DFT results

When the rhombohedral Al2As5B2Ga (11-20) surface (space group #160) (3.8 Å slab) is calculated with DFT-HSE06, the electron affinity is 4.09 eV.
We ran PET-OMat-S (machine-learned potential) on tetragonal BiGaSn (space group #107) (remark: without LO-TO splitting) and found that its top optical phonon is 110 cm⁻¹.
We ran DFT (LDA) on a neutral missing Sr atom (8-fold site) in monoclinic Ge2NiSr2 (space group #12) (supercell of 30 atoms) and found that its density of states within about 0.4 eV of the Fermi level is 0.662 states/eV per atom.
We ran PBEsol+SOC on monoclinic Cu2O10P2U (space group #12) and found that its largest spin moment on one atom is 0.600 μB and its largest orbital moment on one atom, in size is 0.050 μB.
When the rhombohedral F6FrRu (11-20) surface (space group #166) (8.1 Å slab) is calculated with HISS, the calculated band gap is 5.01 eV.
When the orthorhombic CaCu2Ga4Y (110) surface (space group #38) (8.9 Å slab) is calculated with DFT-HSE06 (remark: doubtful: it includes the strain energy of another functional's geometry), the surface energy is 1.26 J/m².
We ran DFT (LDA) on the rhombohedral As4Ga4InN (11-20) surface (space group #160) (3.9 Å slab) and found that its calculated band gap is 1.83 eV.
We ran r2SCAN+D3(BJ) on the monoclinic Ag4Se4Si (010) surface (space group #8) (8.8 Å slab) (remark: doubtful: it includes the strain energy of another functional's geometry) and found that its surface energy is 0.40 J/m².
We ran DFT-HSE06 on a two-dimensional crystal of monoclinic ordered SnS0.5Se1.5 (space group #10) (number of layers: 1) (remark: doubtful) and found that its electron affinity is 5.13 eV.
We ran optB88-vdW on monoclinic InO4Ru (space group #13) (remark: not the ground state; doubtful: it includes the strain energy of another functional's geometry) and found that its energy of formation is -1.32 eV per atom.
When Ti2MoAu (space group Fm-3m) is calculated with DFT-HSE06, the density of states within about 0.2 eV of the Fermi level is 0.767 states/eV per atom and the mean Fermi velocity is 3.758 10⁵ m/s.
We ran SevenNet-0 (machine-learned potential) on neutral O in an interstitial position in cubic GaSc3 (space group #221) (supercell size: 32 atoms, chemical potential limit: Sc-rich) and found that its defect formation energy is -5.17 eV.
When rhombohedral CoGeRu3Si3 (space group #146) is calculated with DFT-PBEsol, the net moment is 0.09 μB per atom.
We ran MACE-MPA-0 (machine-learned potential) on the (100) surface of SrIr2Si2 (space group P4/nmm) (6.2 Å film) and found that its surface energy is 1.32 J/m².
We ran DFT-HSE06 on the monoclinic GeO8SrV2 (100) surface (space group #12) (8.4 Å slab) and found that its calculated band gap is 2.44 eV.
When tetragonal InScZr (space group #107) is calculated with MACE-MPA-0 (machine-learned potential) (remark: doubtful: it relaxed to a cell whose proportions differ from the given one's by over 8%), the bulk modulus is 78 GPa.
We ran DFT-HSE06 on Ge on the Ga site in tetragonal Ga2LaPdRh (space group #119) (1 in every 10 substituted) and found that its substitution energy is -0.17 eV.
When Cs5CuAs2 (space group R-3m) is calculated with DFT-r2SCAN, the hole mass (harmonic mean over directions) is 0.883 m_e.
When the tetragonal Ga4Ir3Pt (110) surface (space group #123) (10.3 Å slab) is calculated with vdW-DF3-opt2 (remark: doubtful: it includes the strain energy of another functional's geometry), the surface energy is 1.58 J/m².
We ran DFT-PBEsol on trigonal Ag2SeSrTe (space group #156) and found that its elastic constant C11 is 78.51 GPa, its elastic constant C12 is 40.74 GPa, its elastic constant C13 is 36.83 GPa, its elastic constant C33 is 76.28 GPa and its elastic constant C44 is -2.80 GPa.
When the tetragonal OSeZn2 (110) surface (space group #122) (7.2 Å slab) is calculated with PBEsol+D3(BJ), the ionization potential is 5.68 eV.
When the (110) surface of ScTiPd2 (space group P4/mmm) (4.5 Å film) is calculated with DFT-r2SCAN (remark: doubtful), the density of states within about 0.2 eV of the Fermi level is 1.070 states/eV per atom.
When a neutral Zn interstitial in tetragonal Ga3LaZn (space group #107) (25-atom cell, chemical potentials of the pure elements) is calculated with r2SCAN+SOC, the defect formation energy is 2.97 eV.
We ran DFT-PBEsol on Sb on the S site in orthorhombic AuCsS (space group #63) (1 in every 8 substituted) and found that its net spin moment of the cell is 1 μB and its largest spin moment on one atom is 0.256 μB.
When the (110) surface of Ti6Ni2N (space group C2/m) (11.4 Å film) is calculated with DFT-PBEsol, the calculated band gap is 0.00 eV.
We ran GFN1-xTB (tight binding) on Zr on the Ti site in hexagonal Se4Ti3 (space group #176) (1 in every 12 substituted) and found that its density of states within about 0.4 eV of the Fermi level is 2.757 states/eV per atom.
We ran DFT-HSE06 on the orthorhombic CuKS (001) surface (space group #62) (12.4 Å slab) and found that its ionization potential is 4.63 eV.
When C on the O site in orthorhombic Ca3OSi (space group #74) (1 in every 6 substituted) is calculated with DFT-HSE06 (remark: doubtful: the moment doesn't fit the electron count, so bands are partly filled on this k-mesh), the calculated gap between filled and empty levels is 0.000 eV, the net spin moment of the cell is 0.773 μB and the largest spin moment on one atom is 0.316 μB.
We ran DFT-HSE06 on Pb on the Bi site in tetragonal Ba2Bi (space group #139) (1 in every 10 substituted) and found that its substitution energy is 0.88 eV.
We ran DFT (LDA) on Cu substituting for Zn in TiZnIn2 (space group P4/mmm) (1 in 8) (remark: doubtful: it includes the strain energy of another functional's geometry) and found that its substitution energy is 0.00 eV.
When trigonal Cu2Ni3Ru (space group #156) is calculated with DFT-PBEsol, the net moment is 0.22 μB per atom.
We ran DFT-HSE06 on the rhombohedral Ba4BrHN2 (11-20) surface (space group #166) (4.0 Å slab) and found that its electron affinity is 0.97 eV.